Computed values

PET-OMAD-S (machine-learned potential) run on In₂GaSb₃ (P3m1, No. 156) finished: bulk modulus = 44 GPa
SevenNet-l3i5 (machine-learned potential) run on MgCdZn2O4 (Amm2) finished: bulk modulus = 103 GPa